At the r2SCAN on r2SCAN+rVV10 geometries level, a surface Cu atom (bonded to 9 Cu, and to Si of the adsorbate; level with the adsorbate-free surface's top heavy atom; Cu-Cu 2.48 to 2.58 Å, Cu-adsorbate Si 2.79 Å) beside reacted Si(nPr)Cl3 (split into C3H7Cl2Si (on Cu) and Cl (on Cu)) on bare Cu(111) (coverage 1.14 per nm²) (remark: other products may be lower) shows a ground-state partial charge on Cu from Bader analysis of 0.06 e and a Cu Bader charge (core-hole state, incl. hole charge) of 0.56 e.